Calculated properties

reaction of SiBr4 with CH3CH(CH3)OH to form SiBr3OCH(CH3)2 and HBr in the gas phase
functional: ωB97X-D3(BJ)
ΔS‡(298 K, 1 bar) relative to separated reactants on the singlet surface: -179.7 J/(mol K)
ZPE contribution to ΔH‡ relative to the separated reactants on the singlet surface: -0.7 kJ mol⁻¹